Simulation summary

At the r²SCAN level, IrHfGe (space group P63mc) shows a unit-cell edge length a of 4.249 Å and a unit-cell edge length c of 6.588 Å.
According to r²SCAN, Al3In4P6As (space group P1) has a unit-cell edge length a of 4.053 Å, a unit-cell edge length b of 5.743 Å and a unit-cell edge length c of 14.63 Å.